DFT results

Q: What does r²SCAN+rVV10 give for Cs3PdIn2As3 [P-62m]?
A: The density is 5.28 g/cm³, the cohesive energy is 2.87 eV/atom and the states at Fermi level is 0.044 per eV per atom.

Q: What does DFT-r2SCAN give for Cs2NaRuCl6 [P-3m1]?
A: The density is 3.37 g/cm³, the energy above competing phases is 0 meV/atom and the cohesive energy is 3.35 eV/atom.

Task: estimate the r²SCAN+U result for LiV4O5 [Pm].
Answer: density 5.05 g/cm³ and states at Fermi level 0.241 per eV per atom

Task: estimate the DFT-r2SCAN result for Al3C3U [P63/mmc].
Answer: density 6.72 g/cm³, energy above competing phases -50 meV/atom, cohesive energy 5.91 eV/atom and states at Fermi level 0.18 per eV per atom

Task: estimate the r²SCAN+rVV10 result for Cl6KMoV [P3].
Answer: density 2.74 g/cm³, energy above competing phases 25 meV/atom and cohesive energy 3.85 eV/atom

Task: estimate the r²SCAN+rVV10 result for Cu2Ge2Mn4Y [I4/mmm].
Answer: density 6.80 g/cm³, cohesive energy 4.17 eV/atom and states at Fermi level 0.46 per eV per atom

Task: estimate the r²SCAN+rVV10 result for CoLiN [P21/c].
Answer: density 4.34 g/cm³, energy above competing phases 15 meV/atom and cohesive energy 4.08 eV/atom

Experimentally, AlHO2 (diaspore, Pnma) has a density of 3.378 g/cm³ (X-ray).
Task: estimate the r²SCAN+rVV10 result for γ-AlHO2 [Cmc21].
Answer: density 3.15 g/cm³, energy above competing phases 14 meV/atom and cohesive energy 5.48 eV/atom

Q: What does DFT-r2SCAN give for CuPRb2 [Cmcm]?
A: The density is 3.77 g/cm³, the energy above competing phases is -31 meV/atom and the cohesive energy is 2.59 eV/atom.

In the lab, BCr (Cmcm) shows a density of 6.11 g/cm³ (orthorhombic, theoretical density).
Task: estimate the DFT-PBE result for BCr [Cmcm].
Answer: density 6.25 g/cm³, energy above competing phases 10 meV/atom, cohesive energy 5.71 eV/atom and states at Fermi level 0.69 per eV per atom

Task: estimate the DFT-r2SCAN result for ordered LiMg0.4Cd0.6P [I-4m2].
Answer: density 3.45 g/cm³, energy above competing phases 0 meV/atom and cohesive energy 2.80 eV/atom

Task: estimate the DFT-r2SCAN result for AuFe3Zr2 [P63/mmc].
Answer: density 9.49 g/cm³, energy above competing phases 98 meV/atom, cohesive energy 5.02 eV/atom and states at Fermi level 0.82 per eV per atom